DFT results

TiNbN2 in C2/m
functional: PET-MAD-S 1.6 (machine-learned potential)
bulk modulus B0: 269 GPa

AlIn2P3 in I-4m2, lattice fixed to that of In2AlAs3
functional: DFT-PBEsol
bulk modulus B0: 43 GPa

anatase hafnium oxide
functional: SevenNet-0 (machine-learned potential)
bulk modulus B0: 174 GPa
experiment: HfO2 (PbCl2 type, Pnma): bulk modulus = 340 GPa

L12 NbCo3 in Pm-3m
functional: DFT-PBEsol
bulk modulus B0: 263 GPa